We ran DFT-LDA on trigonal VSnPtSe<sub>6</sub> (P3m1, trigonal) (remark: doubtful: it includes the strain energy of another functional's geometry) and found that its formation energy is -0.40 eV per atom.
When Hf2ZrGeO8 (P2/m) (-0.5% biaxial strain in the (001) plane) is calculated with HSE06@PBE, the theoretical band gap is 4.44 eV.
When monoclinic ZrGe<sub>2</sub>SiO<sub>8</sub> (C2/m, monoclinic) is calculated with DFT-LDA (remark: doubtful), the hole mass (harmonic mean over directions) is 1.542 m_e.
We ran Stillinger-Weber (force field) on monoclinic Cd<sub>4</sub>HgZnS<sub>6</sub> (Cm, monoclinic) and found that its shear modulus (Hill average) is 34.81 GPa, its Young's modulus (Hill average) is 88.37 GPa, its Poisson's ratio (Hill average) is 0.269, its longitudinal speed of sound in a polycrystal is 4.588 km/s, its transverse speed of sound in a polycrystal is 2.578 km/s and its elastic Debye temperature is 296.1 K.